DFT results

monoclinic Zn2Ga2Al3 (1 0 0) (#12), 17.1 Å film by GGA-PBEsol -> work function Φ 4.24 eV
CaIn2Bi (P4/mmm) by vdW-DF3-opt2 -> D(E) averaged from about 0.4 eV below to about 0.4 eV above EF 0.462 states/eV per atom
triclinic SrNi10Au2B6 (#1), far pair by HSE (remark: doubtful: it includes the strain energy of another functional's geometry) -> binding energy Eb of the defect pair (negative for attraction) -0.119 eV
orthorhombic Mn6Fe2Co3Ge (#38) by optPBE-vdW (remark: doubtful: it includes the strain energy of another functional's geometry) -> mixing enthalpy with respect to Cmmm Mn6Co5Ge and Cmmm Mn6Fe5Ge 9.959 meV per atom
Y2NO (R-3m), (11-20) surface, 10.2 Å film by HSE -> calculated band gap 0.00 eV
trigonal LaMnSbO6 (11-20) (#149), 10.2 Å film by TASK -> ionization potential (IP) 6.18 eV
trigonal Ge3Si2C (11-20) (#156), 9.3 Å film by PET-OMAD-S (machine-learned potential) -> surface energy γ 0.91 J m-2
tetragonal SrCa2Al (1 1 0) (#99), 8.2 Å film by HSE (remark: doubtful: it includes the strain energy of another functional's geometry) -> surface energy γ 0.52 J m-2
TiWCu (P4/nmm) by HSE -> atomic volume 14.6 A^3/atom
Mg2Si (Pnma), Ca substituting for Mg (13-fold site), 1 in 32 by vdW-DF2 (remark: doubtful: it includes the strain energy of another functional's geometry) -> energy of substitution -1.09 eV
La2TaN3O (Immm), (100) surface, 4.0 Å film by HSE -> mean nearest-neighbour distance 2.094 angstrom, distance between the top and bottom atomic planes of the slab 3.285 angstrom, min. internuclear distance 1.882 angstrom
tetragonal Sr4PbSe5 (1 0 0) (#87), 9.8 Å film by r²SCAN+rVV10 -> ionization potential (IP) 4.44 eV
monoclinic In10AlGaP12 (#8) by MVS -> electron effective mass m* 0.17 m_0
tetragonal Ba9In4 (#87) by GGA-PBEsol -> D(E) averaged from about 0.4 eV below to about 0.4 eV above EF 1.135 states/eV per atom
orthorhombic Ga8P6AsSb (#38), neutral P vacancy defect (site 3 of 3), 32-atom cell by HSE -> calculated max. energy gap near EF 0.591 eV, calculated HOMO-LUMO gap 0.000 eV
trigonal Cr2Ti3NbN6 (#156), Bi atom occupying a Nb lattice site, 1 in 4 by PBEsol+DMFT -> largest screened d-shell local moment in the paramagnetic phase 2.660 μB, maximum instantaneous local moment of a d shell 2.922 μB
orthorhombic Sc5TiIn6 (0 0 1) (#71), 6.6 Å film by SOGGA (remark: doubtful: it includes the strain energy of another functional's geometry) -> surface energy γ 1.18 J m-2
trigonal La3GeS2 (11-20) (#164), 4.2 Å film by r²SCAN -> work function Φ 2.46 eV
YNiP2 (I-4m2), (100) surface, 9.4 Å film by r²SCAN -> mean nearest-neighbour distance 2.356 angstrom, distance between the top and bottom atomic planes of the slab 7.721 angstrom, min. internuclear distance 2.150 angstrom
monoclinic Sn2Ge5C (#6) by HSE -> D(E) averaged from about 0.4 eV below to about 0.4 eV above EF 0.086 states/eV per atom
monoclinic MgV2Cl6 (#12), 2D sheet, 1 layer by r²SCAN+D3(BJ) (remark: not the ground state) -> ΔHf -1.83 eV/atom
orthorhombic Nb3V5Pd (#44) by r²SCAN -> average distance between V and its 8 nearest neighbours 2.671 angstrom
monoclinic Be2Zn2TeS3 (#8) by GGA-PBEsol -> volumetric mass density 4.142 g/cm3, mean nearest-neighbour distance 2.236 angstrom, lattice constant a 12.53 angstrom, lattice constant b 3.747 angstrom, c lattice constant 6.466 angstrom, cell angle beta (conventional cell) 100.2 deg
rhombohedral Ba4Ag2Ga (#166), Pb atom occupying an Ag lattice site, 1 in 8 by vdW-DF3-opt1 -> D(E) averaged from about 0.4 eV below to about 0.4 eV above EF 0.851 states/eV per atom